Computed values

ωB97M-V//ωB97X-D3(BJ) run on gaseous FeI(CO)3, name: tricarbonyliodoiron (remark: not checked against measurements; far from the other functionals; a ground state's spin is unsure) finished: IE_ad = 7.53 eV
DD-r2SCAN run on monoclinic ZrO2, nitrogen in an interstitial position, lowest-energy configuration for each charge state (remark: the supercell may bias an open shell's anisotropy; not checked against measurements) finished: minimum eigenvalue of the elastic dipole tensor P(q = +2), electron chemical potential at the VBM (positive for a defect that expands the host) = 2.3 eV, elastic dipole tensor, middle principal component, q = +2, EF at VBM, positive if the defect expands the lattice = 6.2 eV, highest principal component of the elastic dipole tensor, P_max (charge state +2, Fermi level at the valence band maximum, positive for expansion of the host) = 11.2 eV
HSE06 on r2SCAN geometries run on amorphous In-Ga-Zn oxide (In:Ga:Zn = 1:1:2), nearest metal to an H on metal at an O vacancy holding two H (charge +2) (remark: such values missed their lab check; a learned potential made the glass; some sites include a lasting rearrangement of the glass) finished: ⁶⁷Zn nuclear quadrupole coupling constant C_Q (mean absolute value, 4 sites with Zn in that position) = 28.7 MHz, smallest absolute ⁶⁷Zn NQCC (C_Q) of 4 sites with Zn in that position = 19.8 MHz, max abs(C_Q) of ⁶⁷Zn over 4 sites where the atom is Zn = 40.2 MHz, SD (1σ) of abs(C_Q) for ⁶⁷Zn over 4 Zn sites = 8.6 MHz
DFT-r2SCAN run on Al (Fm-3m, no. 225), bound vacancy–oxygen pair, O coordinated by 3 Al, vacancy formation energy included, O from H2O releasing H2 (remark: not checked against measurements) finished: E_sol (no ZPE) = -0.41 eV, solution energy E_sol including zero-point energy = -0.63 eV
ωB97M-V//r2SCAN+rVV10 run on AlF3 (amorphous), reaction Al* + F* + C2H6(g) → Al(C2H5)* + HF(g) at a top Al atom (originally bonded to 5 F), surface unit cell of 1.39 nm² (remark: not checked against measurements; one site of one small amorphous model) finished: ΔE_rxn for the ligand-uptake step = 1.91 eV
B2GP-PLYP-D3(BJ)//ωB97X-D3(BJ) run on gas-phase dissociative ionization e⁻ + InMe(nPr) → InMe⁺ + nPr + 2 e⁻ (remark: not checked against measurements) finished: thermodynamic threshold energy at 0 K = 8.18 eV
DFT-r2SCAN run on amorphous In-Ga-Zn oxide (In:Ga:Zn = 2:1:1), Zn atom (neighbours O at 1.92, 1.99, 2.02 and 2.19 Å; nearest metal Zn at 2.88 Å; 1.98 Å from the defect) at an O vacancy (charge +1; the missing O was bonded to 2 In and 2 Zn; nearest metals Zn at 1.9 Å, Zn at 2.0 Å, In at 2.4 Å, In at 2.5 Å and Ga at 3.3 Å) (remark: not checked against measurements; a learned potential made the glass; it may ionize in a larger cell; the isotropic part lacks core polarization; this form is never the stable one in HSE06) finished: isotropic HFCC of ⁶⁷Zn = 66.5 MHz, principal value of A(⁶⁷Zn) with the smallest magnitude = 63.0 MHz, principal value of A(⁶⁷Zn) with the second-largest magnitude = 64.8 MHz, largest-magnitude principal value of the ⁶⁷Zn hyperfine tensor = 71.9 MHz
PBEsol ΔSCF on r2SCAN+rVV10 geometries run on low-cristobalite SiO2 (101) facet terminated by single silanols at 4.9/nm², Sb atom (in C6H19N3Sb; bonded to 3 N, and to O of the surface) of reacted Sb(NMe2)3 (turned into C6H19N3Sb (with H from the slab, on O)), at a coverage of 0.61/nm² (remark: its lab check passed, but had no case like this; its calibration, in a metal, may not carry over; other products may be lower; less sure, as electrons probably drifted into a level that the hole pulls down) finished: Sb 3d5/2 core-electron binding energy (CEBE) from the adsorbate-free substrate's vacuum level on a scale anchored to one measured line = 535.18 eV
rev-vdW-DF2 run on surface-bound CH3C on the (0001) facet of cobalt, 0.85 nm² surface supercell (remark: not checked against measurements) finished: E_f per adsorbate at 1.2 nm⁻² (average, referenced to CH4(g) and H2(g)) = 1.32 eV, E_f per adsorbate at 3.5 nm⁻² (average, referenced to CH4(g) and H2(g)) = 1.31 eV, E_f per adsorbate at 4.7 nm⁻² (average, referenced to CH4(g) and H2(g)) = 1.30 eV, E_f per adsorbate at 5.9 nm⁻² (average, referenced to CH4(g) and H2(g)) = 1.31 eV, E_f per adsorbate at 7.1 nm⁻² (average, referenced to CH4(g) and H2(g)) = 1.32 eV, E_f per adsorbate at 8.2 nm⁻² (average, referenced to CH4(g) and H2(g)) = 1.37 eV
ωB97M-V//ωB97X-D3(BJ) run on gas-phase dissociative electron attachment e⁻ + ZrCpMe → ZrMe + Cp⁻ (remark: not checked against measurements; a ground state's spin is unsure) finished: thermodynamic threshold energy at 0 K = 2.71 eV
a collision-limit estimate on PBE0-D3(BJ) run on gas-phase reaction SiI(OMe)3 → Si(OMe)3 + I (remark: not checked against measurements) finished: log10(k∞,max/s⁻¹) at 200 °C = -20.3, log10(k∞,max/s⁻¹) at 300 °C = -13.8, log10(k∞,max/s⁻¹) at 400 °C = -9.3
a collision-limit estimate on ωB97M-V//PBE0-D3(BJ) run on the gas-phase reaction MoCl5(py) → MoCl5 + pyridine, py: pyridine (remark: not checked against measurements) finished: log10(k∞,max/s⁻¹) at 200 °C = 7.0, log10(k∞,max/s⁻¹) at 300 °C = 9.0, log10(k∞,max/s⁻¹) at 400 °C = 10.4
r2SCAN+rVV10//rev-vdW-DF2 run on reaction CHNC(CH3)NC* + O* → CNC(CH3)NC* + OH* on the Ru(0001) surface (remark: not checked against measurements) finished: energy of reaction with all species adsorbed separately = 0.48 eV
DFT-r2SCAN run on bixbyite In2O3 (Ia-3, no. 206), silicon substituting for indium, charge +1, S6 symmetry, local vibrational mode: the 3rd highest of 3 found about its light atoms, mostly of atoms other than the defect's Si, 2-fold degenerate, in a phonon gap (remark: further local modes may be missing; may lie within the host's longitudinal optical band) finished: fraction of the mode's kinetic energy localized on the defect's Si atom = 0.06, fraction of the mode's kinetic energy on a nearby In atom (largest contribution among 4 such atoms) = 0.04, modal KE fraction (nearby In, 2nd highest value of 4) = 0.04, fractional contribution of a nearby indium atom to the kinetic energy of the mode (3rd highest of 4 such contributions) = 0.02, fraction of the mode's kinetic energy on a nearby In atom (4th largest contribution among 4 such atoms) = 0.02
LDA on r2SCAN+rVV10 geometries run on vacant Pb site at the (110)-oriented 180° domain wall in tetragonal-phase PbTiO3, a and b locked to those of SrTiO3, defect with q = -2 at (0, 0, 0) (non-polar parent cell, fractional), A_wall = 91 Å² per defect (remark: not checked against measurements; uncorrected for its images' field, which can attract the wall; may not be converged with the cell's length) finished: barrier to the wall stepping through the defect in the more favourable direction = 0.261 eV, energy barrier for the DW to step through the point defect, hard direction of motion = 0.263 eV, overall migration barrier of the domain wall past the defect in the easier direction = 0.484 eV, overall migration barrier of the domain wall past the defect in the harder direction = 0.484 eV
scalar-relativistic PBE0 run on free pair of neutral chlorine and tellurium atoms, lowest-lying state found, measured from the free-atom dissociation limit (remark: not checked against measurements) finished: interaction potential at an internuclear distance of 0.25 Å = 9219.5 eV, interaction potential at an internuclear distance of 0.3 Å = 6151.1 eV, interaction potential at an internuclear distance of 0.35 Å = 4166.2 eV, interaction potential at an internuclear distance of 0.4 Å = 2925.5 eV, interaction potential at an internuclear distance of 0.45 Å = 2127.1 eV, interaction potential at an internuclear distance of 0.5 Å = 1594.1 eV